Calculated properties

C2H5C5H4 overlayer on Al–Ni-terminated NiAl(110), slab cell with a surface area of 1.64 nm² by rev-vdW-DF2 (remark: not checked against measurements) → mean formation energy per adsorbate (0.6 per nm², against CH4(g) and H2(g)) 6.45 eV, mean formation energy per adsorbate (1.2 per nm², against CH4(g) and H2(g)) 6.50 eV, mean formation energy per adsorbate (1.8 per nm², against CH4(g) and H2(g)) 6.51 eV, mean formation energy per adsorbate (2.4 per nm², against CH4(g) and H2(g)) 6.57 eV, mean formation energy per adsorbate (4.3 per nm², against CH4(g) and H2(g)) 6.81 eV
CH₃C/Mo₅Si₃(110) adlayer system with Si termination, slab cell with a surface area of 1.01 nm² by r²SCAN+rVV10//rev-vdW-DF2 (remark: not checked against measurements; at best metastable in rev-vdW-DF2) → mean formation energy per adsorbate (9.0 per nm², against CH4(g) and H2(g)) 2.06 eV
an adlayer of atomic Mo on Si-terminated tetragonal MoSi2(112), 1.24 nm² cell by optB88-vdW//rev-vdW-DF2 (remark: not checked against measurements; the surface itself rearranges; lies above a mixture of thinner and denser layers in rev-vdW-DF2; may be far too high, as forms that rebuild the surface were set aside) → mean formation energy per adsorbate (14.5 per nm², against Mo(s)) 0.63 eV
CN/Al₃Ti(110) adlayer system with Al termination, slab cell with a surface area of 1.4 nm² by RPBE//rev-vdW-DF2 (remark: not checked against measurements; the surface itself rearranges) → mean formation energy per adsorbate (2.9 per nm², against CH4(g), NH3(g) and H2(g)) 2.61 eV, mean formation energy per adsorbate (4.3 per nm², against CH4(g), NH3(g) and H2(g)) 2.57 eV
atomic F adlayer on Ni/Si-terminated NiSi(111), slab cell with a surface area of 1.16 nm² by RPBE//rev-vdW-DF2 (remark: not checked against measurements) → mean formation energy per adsorbate (0.9 per nm², against F2(g)) -4.23 eV, mean formation energy per adsorbate (2.6 per nm², against F2(g)) -4.23 eV, mean formation energy per adsorbate (5.2 per nm², against F2(g)) -4.00 eV, mean formation energy per adsorbate (7.8 per nm², against F2(g)) -3.80 eV, mean formation energy per adsorbate (10.4 per nm², against F2(g)) -3.61 eV
surface-bound NH₂ on the mixed Al/Co-terminated (110) plane of CoAl, slab cell with a surface area of 0.91 nm² by optB88-vdW//rev-vdW-DF2 (remark: not checked against measurements; the program warned about an electronic state) → mean formation energy per adsorbate (6.6 per nm², against NH3(g) and H2(g)) -0.58 eV
adlayer of acac on Ru/Si-terminated CsCl-type RuSi(110), 1.7 nm² cell, acac: acetylacetonate by RPBE//rev-vdW-DF2 (remark: not checked against measurements) → mean formation energy per adsorbate (4.1 per nm², against CH4(g), H2O(g) and H2(g)) 7.62 eV
CN(ads) on θ-phase CuAl₂(001), Al termination, slab cell with a surface area of 1.46 nm² by r²SCAN+rVV10//rev-vdW-DF2 (remark: not checked against measurements; the surface itself rearranges; at best metastable in rev-vdW-DF2; may be far too high, as forms that rebuild the surface were set aside) → mean formation energy per adsorbate (10.9 per nm², against CH4(g), NH3(g) and H2(g)) 2.86 eV, mean formation energy per adsorbate (12.3 per nm², against CH4(g), NH3(g) and H2(g)) 2.96 eV
SiF-covered Si-terminated PtSi(011) (cell axes b < a < c), slab cell with a surface area of 1.58 nm² by rev-vdW-DF2 (remark: not checked against measurements; the surface itself rearranges) → mean formation energy per adsorbate (10.8 per nm², against HF(g), SiH4(g) and H2(g)) -1.38 eV
an adlayer of atomic O on Si-terminated MnP-type RhSi(011) (axes b < a < c), 1.58 nm² cell by rev-vdW-DF2 (remark: not checked against measurements) → mean formation energy per adsorbate (0.6 per nm², against O2(g)) -2.28 eV
an adlayer of NH on Hf/N-terminated HfN(100), 1.03 nm² cell by rev-vdW-DF2 (remark: not checked against measurements; the surface itself rearranges; the program warned about an electronic state) → mean formation energy per adsorbate (3.9 per nm², against NH3(g) and H2(g)) -0.20 eV
atomic F adlayer on Pt(111), slab cell with a surface area of 1.29 nm² by rev-vdW-DF2 → mean formation energy per adsorbate (0.8 per nm², against F2(g)) -1.94 eV, mean formation energy per adsorbate (2.3 per nm², against F2(g)) -1.91 eV, mean formation energy per adsorbate (4.7 per nm², against F2(g)) -1.86 eV, mean formation energy per adsorbate (7.0 per nm², against F2(g)) -1.82 eV, mean formation energy per adsorbate (9.3 per nm², against F2(g)) -1.79 eV, mean formation energy per adsorbate (11.7 per nm², against F2(g)) -1.76 eV